| Crystal | Space group | Functional | ρ [g/cm³] | E$_{coh}$ per atom [eV/atom] | Density of states at the Fermi energy [per eV per atom] |
|---|---|---|---|---|---|
| La$_2$LuThN$_4$ | No. 10 | r²SCAN | 9.11 | 6.36 | 0.196 |